- Rb₂Li₂TeSe (space group Imma): PBEsol+D3(BJ) formation enthalpy -1.3 eV per atom
- chalcopyrite CuGaTe₂ (space group I4̄2d): PBEsol+D3(BJ) formation enthalpy -0.1 eV per atom [measured: formation enthalpy = -168.2 kJ/mol]
- MgNiPtZn (space group F4̄3m): hybrid DFT (HSE06) (remark: doubtful: it includes the strain energy of another functional's geometry) formation enthalpy -0.5 eV per atom
- Mg₅Au₃ (space group Cmmm): PET-OMat-S (machine-learned potential) formation enthalpy -0.5 eV per atom
- Sc₄As₃Te (space group Cmmm): hybrid DFT (HSE06) formation enthalpy -1.6 eV per atom
- SrCa2P2 (space group P-3m1): DFT-PBEsol formation enthalpy -1.2 eV per atom
- CaBiS₂Cl (space group C2/m): hybrid DFT (HSE06) formation enthalpy -1.4 eV per atom
- NaPdO6Br (space group P312): DFT (LDA) formation enthalpy -0.6 eV per atom
- K3InBr4 (space group I4/mmm): DFT (LDA) formation enthalpy -1.8 eV per atom
- Sc₃Ag₂Zn (space group P4/mmm): MACE-MPA-0 (machine-learned potential) formation enthalpy -0.3 eV per atom
- NiCu₂ (space group Cmcm): hybrid DFT (HSE06) formation enthalpy 0.1 eV per atom
- Ni₄AuGa₃ (space group P4/mmm): hybrid DFT (HSE06) (remark: doubtful: it includes the strain energy of another functional's geometry) formation enthalpy -0.3 eV per atom